With r2SCAN+rVV10, we obtain for PuZnCl<sub>6</sub> (P-31m) a site-resolved magnetic moment (Pu) of 3.85 μB.
With r²SCAN, we obtain for SrScB<sub>2</sub>O<sub>6</sub> (R-3) a site-resolved magnetic moment (O) of 0.11 μB.
Calculations on Ni<sub>8</sub>V<sub>2</sub>B (Immm) with r²SCAN yield a site-resolved magnetic moment (V) of 0.17 μB.
Calculations on YCm<sub>5</sub>N<sub>6</sub> (C2/m) with r²SCAN yield a site-resolved magnetic moment (Y) of 0.06 μB.